Q: What does r²SCAN give for RuAgP in P4/nmm?
A: The colour CIELAB (L*) is 79, the colour CIELAB (a*) is -6, the colour CIELAB (b*) is 2 and the colour CIELAB (C*) is 6.

Task: estimate the r²SCAN result for SrPdAl3 in I4mm, tetragonal (remark: metallic, and in good metals electrons carry most of the heat).
Answer: electronic thermal conductivity by Wiedemann Franz at 300 K 53 W/(m K), bulk over shear modulus 1.91, longitudinal sound speed 5.35 km/s, transverse sound speed 2.97 km/s, mean sound speed 3.31 km/s, Debye temperature 358 K and minimum lattice thermal conductivity 0.83 W/(m K)

Task: estimate the r²SCAN result for PdInTe in F-43m, cubic.
Answer: mean Bader basin volume (Pd) 20.1 Å³, mean Bader basin volume (In) 21.4 Å³ and mean Bader basin volume (Te) 30.4 Å³

Task: estimate the r²SCAN result for Zr2RhGe in Pmc21, orthorhombic.
Answer: electrons per atom (filled shells, Zr 4d) 2.9, band centre from the Fermi level (filled shells, Zr 4d) -2.44 eV, electrons per atom (filled shells, Rh 4d) 8.3, band centre from the Fermi level (filled shells, Rh 4d) -3.20 eV, electrons per atom (filled shells, Ge 4s) 1.3 and band centre from the Fermi level (filled shells, Ge 4s) -9.35 eV

Q: What does r2SCAN shifted to the HSE06 gap with spin–orbit coupling give for Bi3Mg2Sb3O14 in R-3m, rhombohedral?
A: The onset of direct absorption at 1 per μm is 3.92 eV, the theoretical onset above band gap is 0.37 eV, the onset of direct absorption at 10 per μm is 4.24 eV, the direct absorption at 589 nm is 0.00 per μm and the efficiency of an ideal solar cell 0.5 μm thick by direct absorption is 0.2 %.

Q: What does r²SCAN give for Sc6ZnSb2 in P-62m, hexagonal?
A: The mean interband ε2 from 800 to 2500 nm is 22.

Task: estimate the r2SCAN+rVV10 result for GeBr2 in Cmce, orthorhombic.
Answer: electrons per atom (filled shells, Ge 4s) 2.0, band centre from the valence band top (filled shells, Ge 4s) -6.17 eV, electrons per atom (filled shells, Ge 4p) 1.6, electrons per atom (filled shells, Br 4p) 5.2 and band centre from the valence band top (filled shells, Br 4p) -2.43 eV

Q: What does r2SCAN+rVV10 give for AlCrSe3 in Cmc21, orthorhombic?
A: The energy of formation is -0.92 eV/atom.

Task: estimate the r2SCAN shifted to the HSE06 gap result for Ba3Lu2O5S in P4/mmm.
Answer: onset of direct absorption at 1 per μm 4.41 eV, theoretical onset above band gap 0.47 eV, onset of direct absorption at 10 per μm 5.33 eV, direct absorption at 589 nm 0.00 per μm and efficiency of an ideal solar cell 0.5 μm thick by direct absorption 0.0 %

Task: estimate the r²SCAN result for CaLaGa2 in P4/mmm, tetragonal.
Answer: absorption of a small sphere in water (400 to 700 nm) 16 μm²/μm³ and absorption of a small sphere in water (700 to 1350 nm) 4.6 μm²/μm³

Task: estimate the r2SCAN+rVV10 result for Rb2BaInSb2 in Pmc21.
Answer: energy of formation -0.74 eV/atom

Task: estimate the r²SCAN result for Nb2Co3Zn in P63/mmc, hexagonal.
Answer: mean Bader basin volume (Nb) 15.1 Å³, mean Bader basin volume (Co) 12.8 Å³ and mean Bader basin volume (Zn) 12.8 Å³